DFT results

According to rev-vdW-DF2, an ordered monolayer of the amine C6H7N (R-NH2 → RNH2*, R = phenyl) on clean hexagonal La$_{2}$O$_{3}$(0001) (2-molecule cell, 3.74 molecules/nm²) has an average number of bonds to the surface of 1 per molecule and an average distance from the adsorbate's N to the surface La atoms it is bonded to of 2.87 angstrom.